r2SCAN+rVV10 predicts that the band of the symmetric C-H stretch of CH3 bonded to Si (one mode per cell) at the reacting site after the step SiH3CH3(g) → SiH2CH3* + H* (at the two atoms of one dimer (bare Si and bare Si)) on clean, 2×1-reconstructed (001) face of silicon (simulation cell of 2.4 nm²) (remark: the product may have lower forms) has a harmonic frequency of 3019 cm-1, an anharmonic wavenumber estimated from a Morse potential of 2892 cm-1 and a harmonic frequency with H replaced by D of 2167 cm-1.
PBEsol gives the band of the antisymmetric N-C stretch of CH3 bonded to N (mixed with the skeletal bend at Si bonded to C and three N; 2 modes per cell) at the reacting site after the step N-H* + SiMe2(NMe2)2 → N-SiMe(NMe2)2* + CH4 on β-Si3N4(0001) covered with NH2 (6.0 nm⁻²) and NH (6.0 nm⁻²) (simulation cell of 1.5 nm²) (remark: such values missed their lab check in r2SCAN+rVV10; the product may have lower forms) a harmonic band position averaged over modes with intensities as weights of 1194 cm-1.